DFT results

Ni at the Σ3(112)[1-10] symmetric tilt GB in fcc Rh, dopant on Rh site, 2.83 dopant atoms/nm² / LDA + Landauer transport (remark: the same calculation in r2SCAN missed its lab check on pure metals' clean boundaries; the functionals differ widely on the added resistance; what a magnetic solute adds depends strongly on the functional; the functionals differ on the solute's moment; may not be converged; its magnetic state is unsure) / RA_↑ 0.819 fΩ m² / RA of the spin-down channel alone 0.819 fΩ m²